Computed values

Compound, Symmetry, Case, Functional, Remark, Result
a-InGaZnO4 (cooling rate 270 K/ps), -, "Zn atom (bonded to 4 O; 2.78 Å from the defect) at an O vacancy (charge +2; the missing O was bonded to 2 In and 1 Zn; nearest metals Zn at 2.0 Å, In at 2.5 Å, In at 2.6 Å, Zn at 2.8 Å and Zn at 3.0 Å)", r2SCAN meta-GGA, such values missed their lab check; a learned potential made the glass; includes a lasting rearrangement of the glass, C_Q(⁶⁷Zn) 25.8 MHz; electric field gradient asymmetry parameter 0.85
cubic ZnS (zinc(II) sulfide), F-43m, "vacancy Frank partial, partial with b = 1/3⟨111⟩ bounding a (111) stacking fault, ξ ∥ ⟨110⟩, lowest-energy core of those found, dipole supercell with cores 19 Å apart", r2SCAN meta-GGA, the same calculation in HSE06 missed its lab check, "HOMO position above bulk Ev, both cores considered, bulk bandgap 2.71 eV 0.71 eV; LUMO energy above the bulk valence-band edge, both cores considered, with a bulk bandgap of 2.71 eV 2.47 eV"
Al, Fm-3m, "cleavage through a sheet of La on Al sites in the (111) plane, 3.63 La per nm² or 1 per 4 primitive cells of the plane, neutral cell, cut between atomic planes 2.30 Å apart", r2SCAN meta-GGA, the guests by themselves already part the crystal, normal traction Tn at rigid opening δ = 0.25 Å 5.66 GPa; normal traction Tn at rigid opening δ = 0.45 Å 7.37 GPa; normal traction Tn at rigid opening δ = 0.65 Å 7.69 GPa; normal traction Tn at rigid opening δ = 0.9 Å 7.17 GPa; normal traction Tn at rigid opening δ = 1.4 Å 5.37 GPa; normal traction Tn at rigid opening δ = 2.2 Å 3.04 GPa
bare W(110) versus amorphous Si3N4 with 4.3 NH2 and 4.3 NH per nm², -, "initial uptake of tetrakis(dimethylamido)molybdenum after the inhibitor (dimethylamino)trimethylsilane (100 Pa; a layer with a one-molecule gap in each cell wherever it stays), precursor at 10 Pa", transition-state theory on optB88-vdW//r2SCAN+rVV10 (no better than guessing on published processes), "r2SCAN+rVV10 missed its lab check on sticking probabilities; first steps on ideal surfaces, not a film's selectivity; one patch of a glass that a learned potential made; the limits are for a further step that takes 1 s or no time; the reference surface relaxed to a lower form; the slab has a lower form; this approach missed its lab check on selectivity; uptake on W(110) may be too high", "lower bound on the uptake rate on W(110) relative to that on Si3N4 at 350 °C, as log10 1.0; log10(uptake rate on W(110) / uptake rate on Si3N4) at 350 °C, upper limit 4.6"